Computed values

Within DD-PBE0 on HSE06 geometries, the complex formed by magnesium on the zirconium site and carbon on the oxygen site in monoclinic ZrO2 (charge 0, spin 1, on the O site with 3 Zr at a mean 2.09 Å, about C1 symmetry, nucleus: O with 3 Zr at 2.03 to 2.13 Å, 2.76 Å from the atom with the most spin) (remark: the sign means little, as η is near 1) is found to have a C_Q(¹⁷O) of -0.67 MHz.